Computed values

gaseous [ZnCl2]2, name: zinc dichloride dimer; r2SCAN-D4//ωB97X-D3(BJ) (remark: not checked against measurements); adiabatic IE: 10.50 eV; vertical electron affinity: 0.72 eV; AEA with rearrangement upon electron attachment: 2.00 eV; vertical electron detachment energy of the rearranged anion: 3.70 eV
gaseous SiN, name: silicon mononitride; r2SCAN-D4//ωB97X-D3(BJ); adiabatic IE: 10.22 eV
gaseous Mo(CO)5(N2), name: pentacarbonyl(dinitrogen)molybdenum; r2SCAN-D4//ωB97X-D3(BJ) (remark: not checked against measurements); adiabatic IE: 8.44 eV; vertical electron affinity: 0.71 eV; adiabatic EA (anion relaxes to weakly associated fragments): 1.29 eV; anion vertical detachment energy (anion consists of loosely bound fragments): 2.31 eV
gaseous Ru(MeCp), name: (methylcyclopentadienyl)ruthenium; r2SCAN-D4//ωB97X-D3(BJ) (remark: not checked against measurements); adiabatic IE: 5.54 eV; vertical electron affinity: 0.61 eV
gaseous BHF2, name: difluoroborane; r2SCAN-D4//ωB97X-D3(BJ) (remark: not checked against measurements; DFT may falsely share the charge between the ion's pieces); adiabatic ionization energy (the cation is much stretched): 12.63 eV
gaseous OsS, name: osmium monosulfide; B2GP-PLYP-D3(BJ)//ωB97X-D3(BJ) (remark: not checked against measurements; a ground state's spin is unsure); adiabatic IE: 8.36 eV
gaseous RuCl2(CO), name: carbonyldichlororuthenium; B2GP-PLYP-D3(BJ)//ωB97X-D3(BJ) (remark: not checked against measurements; a ground state's spin is unsure); adiabatic IE: 9.19 eV
gaseous CH2Ph, name: benzyl radical; PBE0-D3(BJ)//ωB97X-D3(BJ); adiabatic IE: 7.27 eV
gaseous CHFI2, name: fluorodiiodomethane; PBE0-D3(BJ)//ωB97X-D3(BJ) (remark: not checked against measurements); adiabatic ionization energy (rearranged cation): 9.11 eV; vertical electron affinity: 0.50 eV; adiabatic electron affinity EA_ad: 1.34 eV; vertical detachment energy of the anion: 2.58 eV
gaseous BMe2, name: dimethylboron; PBE0-D3(BJ)//ωB97X-D3(BJ); adiabatic IE: 6.08 eV
gaseous BF(NH2)2, name: diaminofluoroborane; ωB97M-V//ωB97X-D3(BJ) (remark: not checked against measurements); adiabatic IE: 9.65 eV
gaseous AsH, name: arsenic monohydride; CCSD(T)//ωB97X-D3(BJ); adiabatic IE: 9.55 eV